Calculated properties

crystal & case & theory & result \\
\hline
theta-Al2O3 & magnesium-hafnium pair (Mg_Al–Hf_Al), charge -1, spin 1/2, on the Al site with 6 O at a mean 1.93 Å and the Al site with 6 O at a mean 1.93 Å, about C1 symmetry & hybrid DFT (HSE06) & net spin on all the Al atoms 0.23 electrons; net spin on all the Hf atoms 0.42 electrons; net spin on all the Mg atoms 0.00 electrons; net spin on all the O atoms 0.36 electrons \\
2H-AlN & hafnium-hafnium pair (Hf_Al–Hf_Al), charge -1, spin 1/2, about Cs symmetry & r2SCAN on HSE06 geometries & net spin on all the Al atoms 0.23 electrons; net spin on all the Hf atoms 0.49 electrons; net spin on all the N atoms 0.29 electrons \\